| formula | symmetry | case | method | result |
|---|---|---|---|---|
| rhombohedral Al4C3 (11-20) surface | R-3m, No. 166 | 8.3-Å-thick slab | DFT-LDA | electron affinity (EA) 4.02 eV |
| Cd8TeSe7 | P3m1, No. 156 | - | GGA-PBEsol | longitudinal wave speed c_L in a polycrystal 3.514 km s⁻¹; transverse sound velocity v_t of the polycrystalline aggregate 1.568 km s⁻¹; elastic Debye temperature θ_D 170.6 K |
| CoAgCu2Al6 | P3m1, No. 156 | Mg substituting for Cu (next to 3 Ag and 8 Al), 1/6 substitution | MACE-MPA-0 (machine-learned potential) | substitution energy 1.75 eV |
| NiSi | Pmmn | (001) surface, 14.0 Å film | GGA-PBEsol | average DOS within approximately ±0.2 eV of the Fermi level 0.409 states/eV per atom |
| PdSe2 | Pa-3 | (110) surface, 4.4 Å film | GGA-PBE | average DOS within approximately ±0.2 eV of the Fermi level 0.612 states/eV per atom |
| Pd2TeSe3 | P21 | (100) surface, 12.1 Å film | r2SCAN meta-GGA | electron affinity (EA) 4.36 eV |
| RbLuOS (11-20) surface | R3m, No. 160 | 5.5-Å-thick slab | HSE06@PBE | electron affinity (EA) 2.02 eV |
| FeIrCo12 | R-3, No. 148 | - | SevenNet-l3i5 (machine-learned potential) | mean atomic volume 11.2 Å^3/atom |
| AgNO2 | Imm2, No. 44 | sheet, 5-layer-thick film | LAK | IP 6.73 eV |
| Li9Al4 (001) surface | C2/m, No. 12 | 5.2-Å-thick slab | GGA-PBEsol | mean nearest-neighbour distance 2.690 Å; slab thickness between the outermost nuclei 4.873 Å; separation of the closest pair of atoms 2.644 Å |
| CoAg2Cu (010) surface | C2/m, No. 12 | 8.0-Å-thick slab | PW91 | workfunction 4.05 eV |
| V2AlC MAX phase | P6_3/mmc, No. 194 | - | GGA-PBE | average DOS within approximately ±0.4 eV of the Fermi level 0.566 states/eV per atom |